- orthorhombic PbSe [Cmcm, #63]: r2SCAN+rVV10 electron band mass 0.21 m0; vs measured: PbSe (Fm-3m): electron mass = 0.07 m_e (300 K)